Computed values

rutile SnO2 (P42/mnm), N on O's site, charge 0, spin 1/2, about C2v symmetry, nucleus: Sn with 5 O at 2.05 to 2.08 Å and 1 N at 2.11 Å, 2.11 Å from the atom with the most spin, mean of 2 alike by PBEsol on HSE06 geometries (remark: the isotropic part lacks core polarization) => isotropic ¹¹⁹Sn hyperfine coupling constant A_iso 352 MHz, anisotropic ¹¹⁹Sn hyperfine coupling constant b (A∥ = a + 2b) 8.02 MHz